1. Mg₂Cd₂SSe₃ (space group P3m1): PBEsol elastic constant C13 38.05 GPa, elastic constant C33 78.72 GPa, elastic constant C44 13.68 GPa, Poisson's ratio (Hill average) 0.366, longitudinal speed of sound in a polycrystal 4.113 km/s, transverse speed of sound in a polycrystal 1.888 km/s
2. RuV₂ (space group I4/mmm): r2SCAN elastic constant C13 149.4 GPa, elastic constant C33 445.7 GPa, elastic constant C44 102.1 GPa, Poisson's ratio (Hill average) 0.306, longitudinal speed of sound in a polycrystal 6.870 km/s, transverse speed of sound in a polycrystal 3.632 km/s